First-principles data

Calculations on NiP₂Se₆ (C2, monoclinic) with r²SCAN+rVV10 shifted to the HSE06 gap yield a refractive index at 589 nm (at 18° from a) of 1.92, a refractive index at 589 nm (along b) of 2.30 and a refractive index at 589 nm (at 34° from c) of 2.42.

Calculations on Sc₃RhAl₃Ge₂ (P6̄2m, hexagonal) with DFT-r2SCAN yield a field gradient Vzz (Al) of -2.60 ×10²¹ V/m², a field gradient's asymmetry (Al) of 0.51, a quadrupole coupling size (Al) of 9.23 MHz, a highest NQR line (Al) of 2.65 MHz, a field gradient Vzz (Ge) of -5.72 ×10²¹ V/m² and a field gradient's asymmetry (Ge) of 0.00.

With r²SCAN+rVV10, we obtain for Ba₂InBiP (P2₁/m, monoclinic) a formation energy of -0.9 eV per atom.

Calculations on Au₆ZnGe₂ (C2/m, monoclinic) with DFT-r2SCAN yield a plasma frequency of 6.07 eV, a rms Fermi velocity of 8.98 ×10⁵ m/s, a resistivity times mean free path of 12.4 ×10⁻¹⁶ Ω m², a lowest plasma frequency of 5.74 eV, a highest plasma frequency of 6.40 eV and a resistivity times mean free path along best axis of 11.1 ×10⁻¹⁶ Ω m².

Calculations on NaAcFeH₆ (P3m1, trigonal) with DFT-r2SCAN yield an electron density of states mass of 1.6 m_e, an effective density of conduction states at 300 K of 5.2e+19 per cm³, a distance to the next conduction band of 1.25 eV, a hole mass of 8.1 m_e, a hole density of states mass of 18 m_e and an effective density of valence states at 300 K of 2e+21 per cm³.

Calculations on KRe7O17(PO4)2 (Cm) with DFT-r2SCAN yield a calculated band gap with spin-orbit coupling of 0.00 eV.

With r²SCAN+rVV10, we obtain for Ag₃Cr(NH₃)₆(CN)₆·2H₂O (P1̄, triclinic) a bulk over shear modulus of 3.22, a longitudinal sound speed of 3.46 km/s, a transverse sound speed of 1.62 km/s, a mean sound speed of 1.83 km/s, a Debye temperature of 252 K and a minimum lattice thermal conductivity of 0.80 W/(m K).

Calculations on BiUTe (P4/nmm) with r²SCAN+rVV10 yield a reflectance (450 nm) of 37 %, a reflectance (550 nm) of 33 %, a reflectance (633 nm) of 33 % and a reflectance (650 nm) of 35 %.

Calculations on CsRb(SeH)2 (I4/m) with r²SCAN+rVV10 shifted to the HSE06 gap yield a refractive index at long wavelengths of 1.93, an electronic permittivity of 3.71, a refractive index at 589 nm of 2.00, a birefringence at long wavelengths of 0.106, a birefringence at 589 nm of 0.126 and a Abbe number of 19.

Calculations on 1T'-WTe₂ (P2₁/m, monoclinic) with r²SCAN+rVV10 yield an elastic constant (C11) of 176 GPa, an elastic constant (C12) of 42.1 GPa, an elastic constant (C13) of 12.7 GPa, an elastic constant (C22) of 130 GPa, an elastic constant (C23) of 19.4 GPa and an elastic constant (C33) of 33.4 GPa.

Calculations on SrAg2Ga3 (Cmcm) with DFT-r2SCAN yield a permittivity at 633 nm (ε1) of -2.4 and a permittivity at 633 nm (ε2) of 30.

Calculations on Pr₂AuP₂O (C2/m, monoclinic) with DFT-r2SCAN yield a density of 7.47 g/cm³.

Calculations on Ba₂InO₃Cl (P4/nmm, tetragonal) with DFT-r2SCAN yield a hole mass (in the ab plane) of 0.63 m_e.

With DFT-r2SCAN, we obtain for Nb₃W₃Mo₂ (Immm, orthorhombic) a colour CIELAB (L*) of 80, a colour CIELAB (a*) of 2, a colour CIELAB (b*) of 0.00 and a colour CIELAB (C*) of 2.

Calculations on Y₃Mg₂Au₃Cd (Amm2, orthorhombic) with DFT-r2SCAN yield a unscreened plasma energy of free electrons of 3.91 eV, a least unscreened plasma energy over polarisations of 3.22 eV, a lowest plasmon of 11.71 eV, a plasmonic quality −ε1/ε2 at 633 nm of 0.27, a sunlight absorbed by an opaque piece of 37 % and a daylight through a 10 nm film of 25 %.

Calculations on KEu(NH₂)₄ (C2/c, monoclinic) with r²SCAN shifted to the HSE06 gap yield a refractive index at long wavelengths of 1.69, an electronic permittivity of 2.86, a refractive index at 589 nm of 1.80, a birefringence at long wavelengths of 0.130, a birefringence at 589 nm of 0.243 and an onset of direct absorption at 1 per μm of 2.50 eV.